Calculated properties

Formula; Space group; Method; Result
InCdLiCl6; P-31c; r²SCAN; "Cl quadrupolar coupling constant CQ (absolute value) 26.1 MHz; frequency of the uppermost Cl NQR line 14.2 MHz"
PtNaCsCl6; P312; r2SCAN+rVV10; "calculated minimum direct energy gap 2.56 eV; calculated band-gap energy (incl. SOC) 2.37 eV"
strontium hydride chloride (SrHCl); P4/nmm; r²SCAN; valence-band separation Ev1 − Ev2 0.23 eV
Cs2Hg3F8; C2/m; r²SCAN; "effective mass of electrons along the crystallographic b axis 0.61 m0; conduction-band effective mass at 4° from the c axis 0.63 m0; me* at 4° from the (100) plane normal 0.95 m0"